MgSnBi2 in R3m, (11-20) surface, 9.7 Å film; PBE (remark: doubtful: the gap is so narrow that the bands may be crossed or inverted); calculated band gap 0.10 eV
TiBi2AlO6 in R-3, (11-20) surface, 5.5 Å film; PET-OMAD-S (machine-learned potential); surface energy 0.50 J/m²
orthorhombic TaNb3As2Sb2 in Pmm2, orthorhombic, W(Nb) defect (next to 6 Sb), 8.33% W; r²SCAN+rVV10; calculated gap between filled and empty levels 0.000 eV
TaMoS2Te2 in P-6m2, Sb substituting for Ta, 1 in 4; PBE (remark: doubtful: it includes the strain energy of another functional's geometry); substitution energy 1.34 eV
InS, P(S) defect in a sheet, 25% P; r²SCAN; net spin moment of the cell 1 μB; largest spin moment on one atom 0.279 μB
orthorhombic ZrTi2N3 (010) surface in Immm, orthorhombic, 4.4 Å film; PBE; density of states within about 0.2 eV of the Fermi level 0.528 states/eV per atom
Hf2CN in P-3m1, (10-10) surface, 5.4 Å film; r²SCAN; density of states within about 0.2 eV of the Fermi level 0.668 states/eV per atom
orthorhombic Ta2O5 (110) surface in Cmmm, orthorhombic, 11.0 Å film; PBE0@PBE; electron affinity 3.10 eV [experiment: Ta2O5 (phase not stated): electron affinity 3.3 eV]
cubic TiSiO4 in F-43m, cubic, neutral Vac(Ti) defect, 24-atom cell; PBEsol; mean outward shift of the defect site's first shell of neighbours 0.138 Å; largest shift of a host atom 0.803 Å
orthorhombic Ba2BiSbO4Cl2 in Amm2, orthorhombic, neutral Vac(Cl) defect (4-fold site), 30-atom cell, from the pure elements; MACE-MPA-0+D3(BJ) (machine-learned potential); formation energy 3.13 eV
rhombohedral SnSiGe2 (11-20) surface in R3m, rhombohedral, 6.3 Å film, hydrogen-capped; PBE; distance between the film's outermost nuclei other than H 4.326 Å; shortest distance between two atoms other than H 2.418 Å
rock-salt CdS in Fm-3m, cubic; r²SCAN; shear modulus (Hill average) 38.73 GPa; Young's modulus (Hill average) 100.5 GPa; elastic constant C11 137.0 GPa; elastic constant C12 55.17 GPa; elastic constant C44 37.33 GPa; Poisson's ratio (Hill average) 0.297 [experiment: CdS (P63mc): shear modulus 15 GPa, Young's modulus 42 GPa; CdS (hexagonal, P63mc): Poisson's ratio 0.38 (293 K, polycrystal average from single-crystal data)]
trigonal Pt2Ni (0001) surface in P-3m1, trigonal, 6.5 Å film; PBEsol (remark: doubtful); density of states within about 0.2 eV of the Fermi level 1.511 states/eV per atom
Sc2Sb6SeSTe10, two-dimensional crystal; HSE06 (remark: doubtful: the step to a band edge, which was taken from another method's bands, may not hold here); calculated band gap 1.12 eV
RuCo2, (100) thin film, about 9 Å thick ({10-12} on the underlying hexagonal axes), with Al for the outermost Co; LDA; density of states within about 0.2 eV of the Fermi level 1.299 states/eV per atom; spin polarisation near the Fermi level -0.72 %; largest spin moment on one atom 1.012 μB
monoclinic TaSnSe4 in P2/m, monoclinic, two-dimensional crystal, 2 layers; LDA; density of states within about 0.2 eV of the Fermi level 0.407 states/eV per atom